First-principles data

monoclinic Sc3BiAs4O16 (space group P2) / DFT (r2SCAN) / static k value: 23.0
KBiSSe (space group R3m) / DFT (r2SCAN) / static k value: 43.4